Simulation summary

| crystal | symmetry | system | method | result |
|---|---|---|---|---|
| cubic LaSn | No. 221 | - | hybrid DFT (HSE06) | DOS near EF (about ±0.2 eV) 1.128 states/eV per atom; avg. Fermi velocity vF 4.844 10⁵ m/s |
| trigonal Al2Fe3Si | No. 164 | +1% biaxial strain in the (0001) plane | DFT (r2SCAN) | DOS near EF (about ±0.2 eV) 0.784 states/eV per atom; spin polarisation in the vicinity of the Fermi level -66.56 %; highest spin moment of any atom 0.830 μ_B; total energy per atom referenced to zero strain 2.853 meV per atom; ⟨σ∥⟩ (tension positive) 4.001 GPa |